Calculated properties

* rhombohedral Ge2 Se1 Te1 [R3m], temperature: 600, bands: hse06, carriers: holes, doping: 19: phonons at Γ and the response to a field (r2SCAN+rVV10) relative permittivity εr (static, AMSET input) 73.3, effective polar-optical-phonon (POP) energy 21 meV
* Cr3Si-type Nb3Pt: linear response in PBEsol electron-phonon coupling constant 1.53